With HSE06 hybrid DFT, we obtain for C13H11NO (P-1) a calculated energy gap of 4.08 eV. Calculations on CuC3N7H4 (P-1) with r²SCAN+rVV10 yield a ⟨V_Bader⟩(Cu) of 10.5 Å3, a ⟨V_Bader⟩(C) of 9.5 Å3, a ⟨V_Bader⟩(N) of 13.6 Å3 and a ⟨V_Bader⟩(H) of 5.8 Å3. With r2SCAN meta-GGA, we obtain for SrBiF7 (P21/m) a B_0 of 52 GPa. Calculations on NiFe2I6Br2 (P-3) with r²SCAN+U+rVV10 yield a main component V_zz of the EFG tensor at Ni of -0.132 ×10²¹ V/m², a (V_xx − V_yy)/V_zz at the Ni site of 0.00, an unsigned quadrupole coupling constant (QCC) of Ni of 0.517 MHz, a frequency of the uppermost Ni NQR line of 0.259 MHz, a main component V_zz of the EFG tensor at Fe of -3.70 ×10²¹ V/m² and a (V_xx − V_yy)/V_zz at the Fe site of 0.00. Calculations on KSrNb2O6F (Immm) with r2SCAN meta-GGA yield a formation enthalpy of -3.12 eV atom⁻¹. With r2SCAN meta-GGA, we obtain for NaHg2O2I (P6222) a m_e* (DOS) of 0.49 m_0, an effective density of states at the conduction band edge at 300 K of 8.5e+18 cm^-3, an energy offset of the second conduction band from the first of 0.65 eV, an effective hole mass of 1.3 m_0, a valence-band density-of-states effective mass of 6.0 m_0 and a N_V (300 K) of 3.7e+20 cm^-3. Calculations on Hf2CoGa (P21/m) with r2SCAN meta-GGA yield a mean atomic volume of 17.3 Å3/atom. With r2SCAN meta-GGA, we obtain for RhAg2Ga8 (C2/m) an occupation n_4d per Rh atom of 8.4, an occupied Rh 4d band center relative to the Fermi level of -3.27 eV, an occupation n_4d per Ag atom of 9.7, an occupied Ag 4d band center relative to the Fermi level of -5.55 eV, an occupation n_4s per Ga atom of 1.1 and an occupied Ga 4s band center relative to the Fermi level of -6.40 eV. With r2SCAN meta-GGA, we obtain for ErPdGe (Imm2) a Bader partial charge averaged over Er sites of 1.65 e, a Bader partial charge averaged over Pd sites of -1.02 e and a Bader partial charge averaged over Ge sites of -0.64 e. With r2SCAN meta-GGA, we obtain for YAg7F12 (P-1) a B_0 of 28 GPa. Calculations on Zr3IrAu2Al3 (P-62m) with r2SCAN meta-GGA yield a mean interband ε″ (800–2500 nm) of 31. With r²SCAN+U, we obtain for NiPtTaO6 (P42nm) a Pt–O nearest-neighbor distance of 1.95 Å, a Ta–O nearest-neighbor distance of 1.96 Å and a Ni–O nearest-neighbor distance of 2.03 Å. With r2SCAN meta-GGA, we obtain for Ba2NbN3 (C2/c) a B_0 of 67 GPa. Calculations on TaAl2 (Cmcm) with r2SCAN meta-GGA yield a distance between nearest aluminum atoms of 2.71 Å and a Ta–Al nearest-neighbor distance of 2.72 Å. Calculations on Ca3NTe (Pm-3m) with r2SCAN meta-GGA yield a Ca–N nearest-neighbor distance of 2.42 Å and a Ca–Te nearest-neighbor distance of 3.43 Å. With r2SCAN meta-GGA, we obtain for K3HoSi2O7 (P63/mcm) (remark: 4f levels left out) a formation energy relative to the convex hull of 0.0 meV/atom and a calculated density of 3.75 g/cm^3. Calculations on Cs3CePa3Se8 (R-3m) with r²SCAN+rVV10 yield an occupation n_5p per Cs atom of 6.0, an occupied Cs 5p band center relative to the Fermi level of -10.16 eV, an occupation n_5d per Ce atom of 1.8, an occupation n_4f per Ce atom of 1.2, an occupied Ce 4f band center relative to the Fermi level of -0.80 eV and an occupation n_6d per Pa atom of 2.4. Calculations on Pd2Au (Immm) with r2SCAN meta-GGA yield a density of states at the Fermi energy including spin-orbit interaction of 1.27 per eV per atom. With r2SCAN meta-GGA, we obtain for HgSnTeO6 (P-31c) a ⟨V_Bader⟩(Hg) of 18.4 Å3, a ⟨V_Bader⟩(Sn) of 10.1 Å3, a ⟨V_Bader⟩(Te) of 8.6 Å3 and a ⟨V_Bader⟩(O) of 13.8 Å3. Calculations on ZrOsGe (P-62m) with r2SCAN meta-GGA yield a ρ × λ (worst axis) of 35.6 ×10⁻¹⁶ Ω m². Calculations on Y4SnPS2 (P2/m) with r2SCAN meta-GGA yield an occupation n_4d per Y atom of 2.0, an occupation n_5s per Sn atom of 1.3, an occupied Sn 5s band center relative to the Fermi level of -7.52 eV, an occupation n_5p per Sn atom of 3.1, an occupied Sn 5p band center relative to the Fermi level of -1.78 eV and an occupation n_3p per P atom of 4.0. With r²SCAN+U, we obtain for α-NaCuPO4 a P–O nearest-neighbor distance of 1.53 Å, a Cu–O nearest-neighbor distance of 1.91 Å and a Na–O nearest-neighbor distance of 2.42 Å. With r2SCAN meta-GGA, we obtain for Sr10Ge6F (I-42m) (remark: metallic, and in good metals electrons carry most of the heat) a ratio of bulk to shear moduli (K/G) of 1.45, a longitudinal sound velocity of 3.97 km/s, a transverse sound velocity of 2.38 km/s, a mean sound velocity v_m of 2.64 km/s, a θ_Debye of 251 K and a minimum lattice thermal conductivity of 0.50 W/(m·K). Calculations on Zr6AsCl15 (Im-3m) with r2SCAN meta-GGA yield a m_e* (DOS) of 5.6 m_0, an effective density of states at the conduction band edge at 300 K of 3.3e+20 cm^-3, an energy offset of the second conduction band from the first of 0.00 eV, an effective hole mass of 2.1 m_0, a valence-band density-of-states effective mass of 7.5 m_0 and a N_V (300 K) of 5.1e+20 cm^-3.